Calculated properties

## tetragonal Si2W (I4/mmm, tetragonal), migration of the N interstitial
DFT-r2SCAN results
remark: not checked against measurements
activation energy for migration in the (001) plane neglecting zero-point energy: 0.92 eV
migration energy Em within the (001) plane including zero-point energy: 0.89 eV

## tetragonal Al3Ti (I4/mmm, tetragonal), migration of the He interstitial
PBEsol on rescaled r2SCAN geometries results
remark: not checked against measurements
activation energy for migration in the (001) plane neglecting zero-point energy: 0.76 eV
ZPE-corrected (001) in-plane migration barrier (ZPE from r2SCAN): 0.72 eV

## Ta2N (P-31m), B migration by the interstitial mechanism, at rest B takes a site of N and pushes that atom out
r2SCAN+rVV10 on rescaled r2SCAN geometries results
remark: not checked against measurements; the lowest interstitial has a host atom off its site, which may take a high barrier to reach; in the undisturbed crystal it would dissolve less, bind to vacancies more strongly and perhaps move faster; reaching this path from the most stable site may cost more
activation energy for migration in the (001) plane neglecting zero-point energy: 3.01 eV
ZPE-corrected (001) in-plane migration barrier (ZPE from r2SCAN): 2.97 eV